First-principles data

Mn3B4 (Immm, No. 71)
functional: DFT (r2SCAN)
imaginary part of the interband dielectric function at 0.5 eV: 58
imaginary part of the interband dielectric function at 0.75 eV: 40
imaginary part of the interband dielectric function at 1 eV: 31
imaginary part of the interband dielectric function at 1.25 eV: 26
imaginary part of the interband dielectric function at 1.5 eV: 24
imaginary part of the interband dielectric function at 2 eV: 20

C12H8CdN2O4S (P-421m, No. 113)
functional: r2SCAN+rVV10
B: 30.9 GPa

In6HfSc5 (Immm, No. 71)
functional: DFT (r2SCAN)
incompressibility: 77 GPa

CrFrF4 (P-62m, No. 189)
functional: r2SCAN+U
electron DOS mass mde: 4.2 m₀
effective DOS Nc (T = 300 K): 2.2e+20 cm^-3
energy distance to the next-lowest conduction band with the same spin orientation: 0.09 eV
density-of-states mass md* for holes: 20 m₀
valence-band effective DOS at 300 K: 2.3e+21 cm^-3
valence-band separation Ev1 − Ev2 within the VBM spin channel: 0.08 eV

Sn2NiLa6 (Fm-3m, No. 225)
functional: DFT (r2SCAN)
L* value: 75
CIELAB a* (+ red, − green): 7
CIELAB b*: 0.00
C*: 7

C19H12ClN3O (P-1, No. 2)
functional: r2SCAN+rVV10 shifted to the HSE06 gap
refractive index at 589 nm at 24° to the c axis: 1.58
index of refraction at 589 nm along a principal axis tilted 23° from b: 2.26
index of refraction at 589 nm along a principal axis tilted 36° from a: 2.50

GaCoTi (R3m, No. 160)
functional: DFT (r2SCAN)
number of 3d electrons per titanium atom in filled states: 2.9
band center ε_3d − EF of occupied Ti states: -1.99 eV
number of 3d electrons per cobalt atom in filled states: 7.9
band center ε_3d − EF of occupied Co states: -2.19 eV
number of 4s electrons per gallium atom in filled states: 1.2
band center ε_4s − EF of occupied Ga states: -7.02 eV

beta-As2Te3 (R-3m)
functional: r2SCAN+rVV10 shifted to the HSE06 gap
theoretical absorption threshold measured from the band-gap energy: 0.12 eV
direct absorption edge (α = 10 μm⁻¹): 0.92 eV
coefficient of direct absorption for 589 nm light: 150 per μm
ideal solar conversion efficiency of a 0.5 micron thick PV cell without phonon-assisted absorption: 14.7 %

MnBiCl6 (C2, No. 5)
functional: r2SCAN+U+rVV10
Weiss constant θ: 4.0 K

In2ZrMg (P4/mmm, No. 123)
functional: DFT (r2SCAN)
reflectivity for light of wavelength 450 nm: 55 %
reflectivity for light of wavelength 550 nm: 53 %
reflectivity for light of wavelength 633 nm: 53 %
reflectivity for light of wavelength 650 nm: 53 %

Sr3Rh2Bi4 (C2/m)
functional: r2SCAN+rVV10
incompressibility: 50 GPa

ordered Hf1.5Ti0.5SnC (P3m1, No. 156)
functional: DFT (r2SCAN)
average imaginary part of the interband relative permittivity (800–2500 nm): 23

CuLa2Ca (Cmcm, No. 63)
functional: DFT (r2SCAN)
Vzz(Ca): -1.78 ×10²¹ V/m²
EFG asymmetry parameter η at the Ca site: 0.87
absolute value of the nuclear quadrupole coupling constant of calcium: 1.76 MHz
highest nuclear quadrupole resonance frequency of calcium: 0.346 MHz
Vzz(La): 4.97 ×10²¹ V/m²
EFG asymmetry parameter η at the La site: 0.66

Cd2AgTeO6 (P1, No. 1)
functional: DFT (r2SCAN)
formation energy from the elements: -1.00 eV atom⁻¹

Ga2Au5YCa (P4/mmm, No. 123)
functional: DFT (r2SCAN)
Vzz(Ca): 1.37 ×10²¹ V/m²
EFG asymmetry parameter η at the Ca site: 0.00
absolute value of the nuclear quadrupole coupling constant of calcium: 1.35 MHz
highest nuclear quadrupole resonance frequency of calcium: 0.289 MHz
Vzz(Y): -1.70 ×10²¹ V/m²
EFG asymmetry parameter η at the Y site: 0.00

BaGe4O9 (P321, No. 150)
functional: DFT (r2SCAN)
Vzz(Ba): 15.8 ×10²¹ V/m²
EFG asymmetry parameter η at the Ba site: 0.61
absolute value of the nuclear quadrupole coupling constant of barium: 89.9 MHz
highest nuclear quadrupole resonance frequency of barium: 47.6 MHz

Sc6GeSb2Se3 (C2/m, No. 12)
functional: DFT (r2SCAN)
mean atomic volume: 22.3 Å3/atom

Pu2MnBa3O9 (P-3m1, No. 164)
functional: r2SCAN+U
mh* (ab plane): 4.8 m₀

Ga3PtSr2 (Fmmm, No. 69)
functional: DFT (r2SCAN)
L* value: 84
CIELAB a* (+ red, − green): -4
CIELAB b*: 13
C*: 13

ErCu3O2(SeO3)2Cl (Pmmn)
functional: DFT (r2SCAN)
dNN(Se–O): 1.71 angstrom
dNN(Cu–O): 1.89 angstrom
dNN(Er–O): 2.27 angstrom
dNN(Cu–Cl): 3.00 angstrom

ZnAu2Cu (I4/mmm, No. 139)
functional: DFT (r2SCAN)
mean atomic volume: 15.0 Å3/atom

La3Sc2Ag3 (Immm)
functional: DFT (r2SCAN)
partial DOS of La 5d states at EF per eV and La atom: 1.11
partial DOS of La 4f states at EF per eV and La atom: 0.12
partial DOS of Sc 3d states at EF per eV and Sc atom: 1.03
partial DOS of Ag 4d states at EF per eV and Ag atom: 0.070

Cr5Si3B (P63/mcm, No. 193)
functional: DFT (r2SCAN)
volume dependence of the magnetic moment, ∂ln m/∂ln V: 4.54
B: 190 GPa

YPt4 (Imma)
functional: DFT (r2SCAN)
Vzz(Y): 1.91 ×10²¹ V/m²
EFG asymmetry parameter η at the Y site: 0.59

FeCr2TiO6 (P1)
functional: r2SCAN+U
Vzz(Fe): 18.9 ×10²¹ V/m²
EFG asymmetry parameter η at the Fe site: 0.04
Vzz(Ti): 3.11 ×10²¹ V/m²
EFG asymmetry parameter η at the Ti site: 0.31
absolute value of the nuclear quadrupole coupling constant of titanium: 18.5 MHz
highest nuclear quadrupole resonance frequency of titanium: 3.94 MHz

BiFe2Sc6 (Immm, No. 71)
functional: DFT (r2SCAN)
partial DOS of Sc 3d states at EF per eV and Sc atom: 0.60
partial DOS of Fe 3d states at EF per eV and Fe atom: 0.54
partial DOS of Bi 6s states at EF per eV and Bi atom: 0.010
partial DOS of Bi 6p states at EF per eV and Bi atom: 0.063

GaBiTe (Pm, No. 6)
functional: r2SCAN+rVV10
formation energy from the elements: -0.23 eV atom⁻¹

RhZnCa2O6 (C2/m, No. 12)
functional: DFT (r2SCAN)
electron DOS mass mde: 3.2 m₀
effective DOS Nc (T = 300 K): 1.4e+20 cm^-3
energy distance to the next-lowest conduction band with the same spin orientation: 0.10 eV
effective mass of holes: 2.6 m₀
density-of-states mass md* for holes: 2.5 m₀
valence-band effective DOS at 300 K: 9.8e+19 cm^-3

Cu4PdY5 (P4/mmm, No. 123)
functional: DFT (r2SCAN)
unscreened free-carrier plasma energy ħω_p: 4.76 eV
smallest eigenvalue of the unscreened plasma frequency tensor: 3.83 eV
lowest plasmon energy ħω_pl: 10.33 eV
plasmonic FOM (−Re ε/Im ε) at 633 nm: 0.70
solar absorptivity of the opaque material: 38 %
light transmittance τv of a 10 nm layer: 53 %

Au2RhNi (P4mm, No. 99)
functional: DFT (r2SCAN)
Fermi-level density of states: 0.62 per eV per atom

BiSrK (Pnma, No. 62)
functional: r2SCAN shifted to the HSE06 gap with spin–orbit coupling
static refractive index n(0): 2.78
high-frequency dielectric constant: 7.74
589 nm refractive index: 3.66
Δn(λ → ∞): 0.076
Δn(589 nm): 0.039
direct absorption edge (α = 1 μm⁻¹): 1.12 eV

Ba2MgAg (Amm2)
functional: DFT (r2SCAN)
worst-axis ρ0λ: 36.4 ×10⁻¹⁶ Ω m²
spin polarization of the current: -11 %